DFT results

binary-encounter-Bethe (BEB) theory on Hartree-Fock orbitals with an ωB97M-V threshold run on gaseous GaCl(AsH3), name: (arsine)chlorogallium (remark: not checked against measurements) finished: total EI cross section (70 eV) = 11.7 Å², total EI cross section (100 eV) = 11.0 Å², total EI cross section (200 eV) = 8.39 Å², total EI cross section (500 eV) = 4.90 Å², total EI cross section (1000 eV) = 3.00 Å²
binary-encounter-Bethe (BEB) theory on Hartree-Fock orbitals with an ωB97M-V threshold run on gaseous VCl3(NHMe), name: trichloro(methylamido)vanadium (remark: not checked against measurements; its ionization threshold is unsure; Hartree-Fock's electronic state may differ from DFT's) finished: total EI cross section (70 eV) = 16.7 Å², total EI cross section (100 eV) = 16.3 Å², total EI cross section (200 eV) = 13.1 Å², total EI cross section (500 eV) = 7.71 Å², total EI cross section (1000 eV) = 4.69 Å²
binary-encounter-Bethe (BEB) theory on Hartree-Fock orbitals with an ωB97M-V threshold run on gaseous SnMe(NH2)3, name: triamido(methyl)tin (remark: not checked against measurements) finished: total EI cross section (70 eV) = 14.2 Å², total EI cross section (100 eV) = 13.9 Å², total EI cross section (200 eV) = 11.0 Å², total EI cross section (500 eV) = 6.42 Å², total EI cross section (1000 eV) = 3.88 Å²
binary-encounter-Bethe (BEB) theory on Hartree-Fock orbitals with an ωB97M-V threshold run on gaseous SiF3(NHtBu), name: (tert-butylamino)trifluorosilane (remark: not checked against measurements) finished: total EI cross section (70 eV) = 16.1 Å², total EI cross section (100 eV) = 16.4 Å², total EI cross section (200 eV) = 13.9 Å², total EI cross section (500 eV) = 8.59 Å², total EI cross section (1000 eV) = 5.32 Å²
binary-encounter-Bethe (BEB) theory on Hartree-Fock orbitals with an ωB97M-V threshold run on gaseous RhF, name: rhodium monofluoride (remark: not checked against measurements; Hartree-Fock's electronic state may differ from DFT's) finished: total EI cross section (70 eV) = 6.57 Å², total EI cross section (100 eV) = 6.70 Å², total EI cross section (200 eV) = 5.81 Å², total EI cross section (500 eV) = 3.70 Å², total EI cross section (1000 eV) = 2.32 Å²
binary-encounter-Bethe (BEB) theory on Hartree-Fock orbitals with an ωB97M-V threshold run on gaseous AlMe2(O2CH), name: (formato)dimethylaluminium (remark: not checked against measurements) finished: total EI cross section (70 eV) = 12.6 Å², total EI cross section (100 eV) = 12.5 Å², total EI cross section (200 eV) = 10.1 Å², total EI cross section (500 eV) = 6.04 Å², total EI cross section (1000 eV) = 3.69 Å²
binary-encounter-Bethe (BEB) theory on Hartree-Fock orbitals with an ωB97M-V threshold run on gaseous MoF2Cl, name: chlorodifluoromolybdenum (remark: not checked against measurements; Hartree-Fock's electronic state may differ from DFT's) finished: total EI cross section (70 eV) = 8.49 Å², total EI cross section (100 eV) = 8.68 Å², total EI cross section (200 eV) = 7.44 Å², total EI cross section (500 eV) = 4.67 Å², total EI cross section (1000 eV) = 2.92 Å²
binary-encounter-Bethe (BEB) theory on Hartree-Fock orbitals with an ωB97M-V threshold run on gaseous PBr, name: phosphorus monobromide (remark: not checked against measurements) finished: total EI cross section (70 eV) = 7.72 Å², total EI cross section (100 eV) = 7.12 Å², total EI cross section (200 eV) = 5.23 Å², total EI cross section (500 eV) = 2.88 Å², total EI cross section (1000 eV) = 1.70 Å²